DFT results

According to vdW-DF2, MoF6/Ni(111), clean surface (1.20 intact molecules per nm²) has a shortest F-Ni bond length between adsorbate and surface of 2.07 Å.